DFT results

[GGA-PBEsol] monoclinic AgCNS: minimum first-shell distance around Ag = 2.102 angstrom, longest center-to-vertex distance in the Ag coordination polyhedron = 2.102 angstrom
[r2SCAN+D3(BJ)] AgAuS in P21/m: minimum first-shell distance around Ag = 2.514 angstrom, longest center-to-vertex distance in the Ag coordination polyhedron = 2.514 angstrom